r2SCAN meta-GGA gives RuNbO4 (Cmmm, #65) (1/1 superlattice) a volume of 11.2 Å³/atom. SevenNet-0 (machine-learned potential) gives ZnHg5Se2Te4 (P3m1, #156) a formation energy of -0.25 eV/atom. PBEsol+SOC gives TaTiSi (P4/nbm) (2 + 2 superlattice) a theoretical band gap of 0.00 eV. SevenNet-0 (machine-learned potential) gives GaInCu2O4 (R-3m, #166) (2/2 superlattice) a volume of 12.8 Å³/atom. r2SCAN meta-GGA gives fluorite-type In2Pt a formation energy of -0.61 eV/atom. PET-OMat-S (machine-learned potential) predicts that Pt2FeW (P4/mmm, #123) has a volume of 14.8 Å³/atom. r²SCANh gives Y2SrSe2S2 (P2/m, #10) (1/1 superlattice) a theoretical band gap of 2.52 eV. r2SCAN meta-GGA gives AuSrP (I-4m2, #119) a volume of 23.3 Å³/atom. DFT-LDA predicts that MoNbS4 (R3m, #160) (2/2 superlattice) (remark: doubtful: it includes the strain energy of another functional's geometry) has a formation energy of -1.25 eV/atom. DFT-LDA gives a sheet of SnAsSe3 (two layers, parallel, Se over Se) a work function of 5.35 eV. HSE06 hybrid DFT predicts that Fe3TiHfAs2 (R3m, #160) (2/2 superlattice) has a theoretical band gap of 1.55 eV. r2SCAN meta-GGA predicts that InPdAu3 (P3m1, #156) has a density of states within about 0.4 eV of the Fermi level of 0.328 states/eV per atom. DFT (PBEsol) predicts that InCuAgSc (F-43m, #216) has a volume of 17.3 Å³/atom. rSCAN gives NiVSi (P6_3/mmc, #194) a density of states within about 0.4 eV of the Fermi level of 0.911 states/eV per atom. DFT-LDA gives Zr3CuAuIn (P4/mmm) (1 + 1 superlattice) a density of states within about 0.4 eV of the Fermi level of 0.937 states/eV per atom. PET-OMat-S (machine-learned potential) gives Fe7Zr2 (C2/m, #12) a shear modulus (Hill average) of 43.89 GPa, a Young's modulus (Hill average) of 120.0 GPa, a Poisson's ratio (Hill average) of 0.367, a longitudinal speed of sound in a polycrystal of 5.194 km/s, a transverse speed of sound in a polycrystal of 2.378 km/s and an elastic Debye temperature of 334.0 K. PET-OMat-S (machine-learned potential) gives PtNiNb2 (P2/m, #10) (2/2 superlattice) a volume of 15.6 Å³/atom. r2SCAN meta-GGA predicts that GaAgLiBa (P2_1/m, #11) (2/2 superlattice) has a mean distance from Li to its 6 nearest neighbours of 2.741 Å and a mean distance from Ag to its 6 nearest neighbours of 2.744 Å. HSE06 hybrid DFT predicts that NaPoS2 (I4_1/amd, #141) has a density of states within about 0.4 eV of the Fermi level of 0.178 states/eV per atom. MS2 predicts that Hf2Ge (I4/mcm) (remark: doubtful: it includes the strain energy of another functional's geometry) has a formation energy of -0.73 eV/atom. r2SCAN meta-GGA predicts that PtV4 (R-3m, #166) has a lattice constant a of 4.235 Å, a lattice constant c of 13.05 Å, a density of 9.804 g/cm³, a mean distance to the nearest neighbour of 2.520 Å and a mean distance from V to its 14 nearest neighbours of 2.770 Å. DFT (PBEsol) gives Ga2NiCo (P4/mmm, #123) (4/4 superlattice) a density of states within about 0.4 eV of the Fermi level of 0.545 states/eV per atom. LAK predicts that Ti2CO (P4/mmm, #123) has a density of states within about 0.4 eV of the Fermi level of 0.449 states/eV per atom. HSE06 hybrid DFT gives ordered TiTa0.5Nb0.5 (Pmm2, #25) (1/1 superlattice) a density of states within about 0.4 eV of the Fermi level of 1.018 states/eV per atom. HSE06 hybrid DFT gives RuC2 (Pmmn, #59) a density of states within about 0.4 eV of the Fermi level of 0.364 states/eV per atom. AM05 predicts that TaHfSi (Pnma, #62) has a density of states within about 0.4 eV of the Fermi level of 0.545 states/eV per atom. HSE06 hybrid DFT predicts that a two-dimensional structure of SnPbSe2 (double layer, interlayer rotation 180°, Pb at the Sn top site) has a density of states within about 0.2 eV of the Fermi level of 0.249 states/eV per atom. vdW-DF-cx gives Sc2Pt2Pd2ZnCd (P-4m2) (2 + 2 superlattice) (remark: doubtful: it includes the strain energy of another functional's geometry) a formation energy of -0.93 eV/atom. WC predicts that Au2TiSc (Pmm2, #25) (1/1 superlattice) has a net magnetic moment of 0.14 μB/atom. r²SCAN+D3(BJ) gives SiGeSe2S2 (P1) (1 + 1 superlattice) a volume of 25.6 Å³/atom. DFT-LDA gives Pt2FeV (P4/mmm, #123) (remark: doubtful) a formation energy of -0.41 eV/atom. EAM (force field) predicts that AuPd (P-3m1, #164) (3/3 superlattice) has a volume of 16.1 Å³/atom.